Compound & Symmetry & Theory & Result & measured \\
\hline
orthorhombic MoO3 (molybdic anhydride) & Cmcm, no. 63 & r2SCAN+rVV10 & crystal density 4.23 g cm⁻³; signed distance to the hull of all other phases (positive above) 17 meV atom⁻¹; atomisation energy per atom 5.71 eV per atom & MoO3 (Pnma): density 4.696 g/cm³ (299 K); MoO3 (rhombic, Pnma): cohesive energy 5.5367 eV per atom (0 K) \\
Li2MgPdO3 & Pmm2 & r2SCAN & crystal density 4.29 g cm⁻³; signed distance to the hull of all other phases (positive above) 69 meV atom⁻¹; atomisation energy per atom 4.35 eV per atom & - \\
tetragonal Zr2SiAsPo2 & P-4m2, no. 115 & r2SCAN+rVV10 & crystal density 7.90 g cm⁻³; signed distance to the hull of all other phases (positive above) 40 meV atom⁻¹; atomisation energy per atom 4.93 eV per atom; total density of states (TDOS) at EF 0.23 per eV per atom & - \\
tetragonal Ti2KAs2H & P4/mmm, no. 123 & r2SCAN+rVV10 & crystal density 4.04 g cm⁻³; atomisation energy per atom 3.96 eV per atom; total density of states (TDOS) at EF 0.524 per eV per atom & - \\
tetragonal NiYbPF & P4/nmm, no. 129 & r2SCAN & crystal density 8.23 g cm⁻³; signed distance to the hull of all other phases (positive above) -6 meV atom⁻¹; atomisation energy per atom 4.90 eV per atom; total density of states (TDOS) at EF 0.67 per eV per atom & - \\
MgZrN2 & I41/amd & r2SCAN & crystal density 5.21 g cm⁻³; signed distance to the hull of all other phases (positive above) -112 meV atom⁻¹; atomisation energy per atom 5.85 eV per atom & - \\
hexagonal PbPd & P6_3/mmc, no. 194 & PBEsol & crystal density 12.12 g cm⁻³; total density of states (TDOS) at EF 0.51 per eV per atom & - \\
trigonal MoLi3F6 & P-3c1, no. 165 & r2SCAN+U & crystal density 3.63 g cm⁻³; signed distance to the hull of all other phases (positive above) -12 meV atom⁻¹ & - \\
tetragonal BeSiN2 (beryllium silicon nitride) & P-4m2, no. 115 & r2SCAN & crystal density 3.27 g cm⁻³; signed distance to the hull of all other phases (positive above) 9 meV atom⁻¹; atomisation energy per atom 5.90 eV per atom & BeSiN2 (wurtzite, P63mc): density 3.12 g/cm³ (pycnometric) \\
CsIrF6 & R-3 & r2SCAN & crystal density 5.15 g cm⁻³; signed distance to the hull of all other phases (positive above) -71 meV atom⁻¹; atomisation energy per atom 3.80 eV per atom & - \\
monoclinic Nb4Ag3KO12 & Pm, no. 6 & r2SCAN & crystal density 6.16 g cm⁻³; signed distance to the hull of all other phases (positive above) 19 meV atom⁻¹; atomisation energy per atom 5.71 eV per atom & - \\
molybdomenite (lead(II) selenite) & - & r2SCAN+rVV10 & crystal density 7.14 g cm⁻³; signed distance to the hull of all other phases (positive above) -63 meV atom⁻¹; atomisation energy per atom 4.03 eV per atom & density 7.07 g/cm³ (molybdomenite, synthetic) \\